Simulation summary

Zn2GaO2N (Cmc21), (010) slab by r2SCAN -> ionization potential (IP) 5.83 eV
Ba5V5O14 (barium vanadium oxide) (P-3m1), (11-20) slab by r2SCAN -> ionization potential (IP) 3.13 eV
CsTeF5 (cesium pentafluorotellurate(IV)) (Pbcm), (010) slab by r2SCAN+rVV10 -> ionization potential (IP) 7.62 eV
BaSr2PbF8 (I4/mmm), (112) surface by r2SCAN -> ionization potential (IP) 6.82 eV
MgMnTe2 (R3m), (11-20) surface by r2SCAN+rVV10 -> ionization potential (IP) 5.77 eV
Ba6Al2O8(O2) (I4/m), (101) slab by r2SCAN+rVV10 -> ionization potential (IP) 3.98 eV
LiMgAlSe3 (lithium magnesium aluminum selenide) (Cm), (010) slab by r2SCAN -> ionization potential (IP) 6.33 eV
Hg3SeS2 (Cc), (010) slab by r2SCAN+rVV10 -> ionization potential (IP) 5.65 eV
AlC4N2H4Br3 (C2/c), (11-1) slab by r2SCAN+D4 -> ionization potential (IP) 6.98 eV
Cd2Ge2As3P (C2), (101) slab by r2SCAN -> ionization potential (IP) 5.15 eV
Be2TeSe (I-42d), (102) surface by r2SCAN -> ionization potential (IP) 5.83 eV
KGe3As3 (Pnma), (001) slab by r2SCAN -> ionization potential (IP) 3.31 eV
CuCdVO4 (copper cadmium vanadium oxide) (Cmcm), (010) slab by PBEsol -> ionization potential (IP) 5.73 eV
GaTeBr (Pnnm), (010) slab by r2SCAN+rVV10 -> ionization potential (IP) 6.59 eV
Tl2HgSiSe4 (I-42m), (110) slab by r2SCAN+rVV10 -> ionization potential (IP) 4.66 eV
Ni2GeO4 (Fd-3m), (100) surface by r2SCAN+U -> ionization potential (IP) 6.97 eV